Calculated properties

| Crystal | Symmetry | System | Functional | Remark | Result |
|---|---|---|---|---|---|
| α-cristobalite SiO2(101) with single silanols (one OH per surface Si) at 4.9 per nm² | - | reaction O-SiHCl2* + NH3 → O-SiHCl(NH2)* + HCl (co-reactant's ligand exchange; following O-H* + SiHCl3 → O-SiHCl2* + HCl; the grafted Si is bonded to one O of the surface), 1.63 nm² simulation cell | transition-state theory on ωB97M-V//r2SCAN+rVV10 | r2SCAN+rVV10 missed its lab check on barriers; the products lie above the transition state | log10 r (r in s⁻¹ per free site), from the gas phase at 1 Torr and 100 °C 1.6; log10 r (r in s⁻¹ per free site), from the gas phase at 1 Torr and 200 °C 1.4; log10 r (r in s⁻¹ per free site), from the gas phase at 1 Torr and 300 °C 1.3; log10 r (r in s⁻¹ per free site), from the gas phase at 1 Torr and 400 °C 1.3; log10 of the rate coefficient in s⁻¹ for crossing the barrier out of the adsorbed state at 100 °C 5.5; log10 of the rate coefficient in s⁻¹ for crossing the barrier out of the adsorbed state at 200 °C 6.9 |
| Pca2_1 HfO2:Sn with 3.12% Sn on the cation sublattice and 1.56% uncompensated O vacancies on the O sublattice | - | zero pressure, single Hf31SnO63 SQS realization, lowest switching path found with all atoms free to move independently, 32 f.u. | DFT (LDA) | not checked against measurements; the path passes a structure below both polar states; the saddle is unconfirmed; a path that begins at a vacancy wasn't tried | energy barrier for polarization reversal 56.4 meV per formula unit |
| h-ZrRuP | No. 189 | after r2SCAN structural relaxation | HSE06 + Boltzmann transport with a constant mean free path | the same calculation in r2SCAN missed its lab check; a component's sign depends on the scattering that is assumed; so anisotropic that a polycrystal's value can lie far from the mean | ordinary RH at 295 K (H ∥ a, low-field limit, negative if electron-like) 1.61 ×10⁻¹⁰ m³/C; low-field ordinary Hall coefficient RH at 295 K for B ∥ c 11.7 ×10⁻¹⁰ m³/C; ordinary ⟨RH⟩ (295 K, B → 0, orientation average) 4.98 ×10⁻¹⁰ m³/C |
| adsorbed (CH3)2NNH2 on Ir(111) | - | - | optB88-vdW//rev-vdW-DF2 | the same calculation in rev-vdW-DF2 missed its lab check on binding energies | free energy of adsorption with harmonic vibrational contributions at 200 °C and 10 Pa -0.40 eV; free energy of adsorption with harmonic vibrational contributions at 300 °C and 10 Pa -0.11 eV; free energy of adsorption with harmonic vibrational contributions at 400 °C and 10 Pa 0.16 eV |
| GaCl2 + F channel of gas-phase GaFCl2 dissociation | - | - | CCSD(T)//ωB97X-D3(BJ) | not checked against measurements | bond cleavage energy at 0 K 5.28 eV |
| bare Mo(110) | - | reaction AlEt3 → AlEt2* + Et* (AlEt3 = triethylaluminium) at a full inhibitor layer of aniline (bound by aniline → C6H6N* + ½ H2; 2.6 per nm²), 1.54 nm² cell, gas at 10 Pa | transition-state theory on rev-vdW-DF2//r2SCAN+rVV10 | not checked against measurements; an upper limit; from a constrained structure, not a true saddle; the final products' energy is unknown; the inhibitors move aside, over an unknown barrier; the true top may be higher; with estimated vibrations | log10 of the site-normalized net reaction rate in s⁻¹ at 150 °C, with competing channels neglected -26.7; log10 of the site-normalized net reaction rate in s⁻¹ at 250 °C, with competing channels neglected -22.1; log10 of the site-normalized net reaction rate in s⁻¹ at 350 °C, with competing channels neglected -19.0 |
| gaseous BiOCl | - | name: chlorooxobismuth | CCSD(T)//ωB97X-D3(BJ) | not checked against measurements | vertical ionization energy 10.17 eV; adiabatic IP 9.75 eV; EA (vertical) 1.65 eV; electron affinity E(optimized neutral) − E(optimized anion) 1.99 eV; first VDE of the corresponding monoanion 2.01 eV |
| monoclinic-phase HfO2(-111) without adsorbates | - | one impact of a neutral 25 eV H atom, target at 0 K, bombarded at normal incidence, line of incidence 0.80 Å from O (1.2 Å below the surface) and 1.59 Å from Hf (1.2 Å below), depth zero at the highest host atom, negative on the vacuum side | r2SCAN molecular dynamics | the slab is thin for this impact; one trajectory, not a mean | instantaneous penetration depth of the projectile at 31.6 fs 14.73 angstrom |
| reaction CO2* → CO* + O* on Al/Ni-terminated NiAl(110) precovered with 4.3 CO per nm² | - | periodic surface cell of 0.94 square nanometres | harmonic transition-state theory on rev-vdW-DF2 | this method missed its lab check on clean surfaces' barriers; any barrier to entering the layer is left out; the saddle is mainly another motion than the bond's breaking | common logarithm of the reaction probability per surface collision from the gas phase at 300 °C, layer blocking not included -1.3 |
| gas-phase ion-pair formation e⁻ + SiMe2(nPr) → SiMe2⁻ + nPr⁺ (rearranged) + e⁻ | - | - | PBE0-D3(BJ)//ωB97X-D3(BJ) | not checked against measurements | minimum energy thermochemically required for the reaction at 0 K 9.29 eV |
| dimerized Ge(100)-(2×1) slab with one Ge–SH and one Ge–H bond per dimer (all Ge–SH on the same side of the row) | - | band of the Ge-H stretch of GeH bonded to three Ge (4 modes per cell), slab model with a cell area of 1.3 nm² | r2SCAN+rVV10 | - | d_avg of the bonds involved in the stretching mode 1.539 angstrom; Cartesian spring constant between the bonded atoms along the internuclear axis 15.3 eV/Å² |
| amorphous oxide with a metal composition of In:Ga:Zn = 10:1:1 | - | O atom (bonded to 3 In; 3.19 Å from the defect) at an O vacancy holding one H (charge -1; as H on metal; the missing O was bonded to 3 In and 1 Zn; nearest metals In at 1.7 Å, In at 2.0 Å, In at 2.3 Å, In at 3.5 Å and In at 3.9 Å) | LAK on r2SCAN geometries | such values missed their lab check; a learned potential made the glass; it may ionize in a larger cell; metals trap two of the electrons, and in HSE06 such forms are almost never as stable as charge +1 | ¹⁷O QCC (C_Q) -3.12 MHz |
| Cu(111) surface reaction iPr-MeAMD(ad) + HCOOH(ad) → H(iPr-MeAMD)(ad) + HCOO(ad) | - | HiPr-amd: N,N'-diisopropylacetamidine, iPr-amd: N,N'-diisopropylacetamidinate | harmonic transition-state theory on RPBE//rev-vdW-DF2 | - | log10 of the forward rate constant in s⁻¹ at 200 °C, per site at unit coverages 7.1; log10 of the forward rate constant in s⁻¹ at 300 °C, per site at unit coverages 7.8; log10 of the forward rate constant in s⁻¹ at 400 °C, per site at unit coverages 8.3; log10 of the reverse rate coefficient in s⁻¹ per surface site at 300 °C, for unit coverages of the reacting species 2.2 |
| rutile-phase TiO2 containing 1 Y and 1 Ta in place of Ti atoms per 16 formula units | - | energetically most favorable arrangement found, stress-free monoclinic cell (Cm) | r2SCAN+rVV10 | not checked against measurements; the rutile cell can't hold a distortion that may lower it | average bond length dav of Ti 1.956 angstrom; shortest Ti–X bond (X = any bonded atom) 1.860 angstrom; effective coordination number of Ti 5.9; maximum displacement d_max of Ti from its ideal site 0.11 angstrom; average bond length dav of Y 2.186 angstrom; shortest Y–X bond (X = any bonded atom) 2.167 angstrom |
| Rh | No. 225 | freestanding 3.08 nm thick membrane with (111) surface orientation, made, 14 monolayers, 300 K, transport along [10-1] | PBEsol + non-self-consistent spin-orbit coupling on rescaled r2SCAN geometries | not checked against measurements; functionals differ widely on its moments | Sharvin conductance per unit width with EF shifted by -0.2 eV 75.8 G₀/nm; Sharvin conductance per unit width with EF shifted by -0.1 eV 73.7 G₀/nm; Sharvin conductance per unit width with EF shifted by +0.1 eV 73.0 G₀/nm; Sharvin conductance per unit width with EF shifted by +0.2 eV 72.9 G₀/nm |
| silicon (100) surface (2×1) whose dimers each carry one hydrogen atom and one OH group, with all the groups on the same side of the row | - | C atom (bonded to 3 H and C; one of 3 alike) of intact adsorbed GaEt3, surface coverage 0.85 nm⁻² | PBEsol ΔSCF on r2SCAN+rVV10 geometries | not checked against measurements | C 1s core-level shift with respect to C bound to 3 H and one C in gas-phase triethylgallium -1.57 eV |
| *CH4 → *CH3 + *H on the Hf/N-terminated HfN(100) facet | - | - | harmonic transition-state theory on r2SCAN+rVV10//rev-vdW-DF2 | the same calculation in rev-vdW-DF2 missed its lab check on barriers; the program warned about an electronic state | 200 °C forward rate constant, log10(k/s⁻¹) -0.3; 300 °C forward rate constant, log10(k/s⁻¹) 1.7; 400 °C forward rate constant, log10(k/s⁻¹) 3.2; log10 of the reverse rate coefficient in s⁻¹ per surface site at 300 °C, for unit coverages of the reacting species -3.5 |
| rutile TiO2 | - | P_i | r2SCAN with HSE06 band edges + a polaron self-interaction correction | a lower state may be missing; an unsure finite-size correction; such peaks were too low in GaN | luminescence band maximum for radiative capture of a hole by the defect with charge +4 2.47 eV |
| InGaZnO4 (amorphous) | - | O atom (neighbours Ga at 1.87 Å (which has 5 O), Ga at 1.91 Å (4 O), In at 2.19 Å (5 O), In at 2.38 Å (6 O)), no defects, quench #3, broadening = 1 eV, energy calibrated to expt. ZnO peak | LAK with a full core hole on r2SCAN geometries | such values missed their lab check; a learned potential made the glass | oxygen K-edge photoabsorption onset (defined by σ reaching 0.25 Mb) 532.46 eV; center of gravity of the O K-edge absorption from 528 to 548 eV 538.84 eV; oxygen K-edge absorption peak energy (1st of 3 peaks) 534.3 eV; photon energy of O K-edge absorption peak 2 of 3 536.0 eV; O K-edge absorption peak energy (3rd of 3 peaks) 541.1 eV |
| oxygen interstitial defect in amorphous In-Ga-Zn oxide of metal composition In:Ga:Zn = 5:1:3 | - | at a site where it rests at charge 0 as a peroxide ion, with O bonded to Zn at 2.02 Å, Zn at 2.10 Å, In at 2.23 Å, and O bonded to Zn at 2.00 Å, In at 2.31 Å | DFT (r2SCAN) | a learned potential made the glass; not checked against measurements, and a related check on crystals missed; a single hole may be bound too weakly; one site in one model | (0/-) charge transition level below the CBM 0.73 eV; (-/2-) charge transition level below the CBM 0.70 eV; (0/-) charge transition level above the VBM 0.36 eV; (-/2-) charge transition level above the VBM 0.39 eV |
| N_O defect in a-In-Zn-O (In/Zn = 2/1) | - | site: O, original bond lengths: O–Zn 1.96 and 2.04 Å, O–In 2.13 and 2.20 Å | DD-PBE0 | a learned potential made the glass; not checked against measurements, and a related check on crystals missed; one site in one model | O vacancy filling energy relative to ½N2 (q = 0 empty, q = -1 filled, EF at the CBM, negative if exothermic) 0.69 eV; O vacancy filling energy relative to ½N2 (q = +2 empty, q = -1 filled, EF at the CBM, negative if exothermic) 0.75 eV |
| superlattice of alternating (001) layers of anatase TiO2 and HfO2 | - | 1 and 1 cation planes in turn, stress-free, space group C2, the ideal anatase cell's axes a ≤ b | r2SCAN+rVV10 | not checked against measurements | length of lattice vector a 3.902 angstrom; unit cell parameter b 3.902 angstrom; unit-cell dimension c 9.985 angstrom; volume per f.u. 38.00 Å³; maximum deviation of the cell angles from 90° 0.5 ° |
| Ta | No. 229 | phosphorus replacing tantalum at the pure edge (1/2)⟨111⟩ dislocation, dislocation with b = 1/2⟨111⟩ lying along ⟨112⟩ in the (110) slip plane, defect–image distance 8.0 Å along the line | r2SCAN on PBEsol geometries | this method missed its lab check | defect–dislocation binding energy, positive for attraction 1.46 eV |
| monoclinic (P21/c) HfO2 with Sr on 3.12% of the cation sites and compensating vacancies on 1.56% of the O sites | - | clamped to the polar phase's (001) plane at -1% biaxial strain, in its own lowest orientation, one quasi-random Hf31SrO63 cell | HSE06 on r2SCAN+rVV10 geometries | not checked against measurements | shift of the highest occupied level from its position in the polar Pca2_1 film, using anion alignment -0.03 eV; ΔEC relative to the polar Pca21 film (aligned at the anions) 0.11 eV |